First-principles data

We ran AM05 on HfNi₄Si₂ (hafnium nickel silicide) (P4₂/mnm) and found that its density of electronic states g(E) within roughly 0.4 eV on either side of the Fermi level is 0.749 states/eV per atom.
When a neutral missing Pb atom (site 5 of 5) in Pb₅CdSe₃Te₃ (Pmm2) (24-atom cell, from the pure elements) is calculated with r2SCAN+rVV10, the ΔEf is 2.1 eV.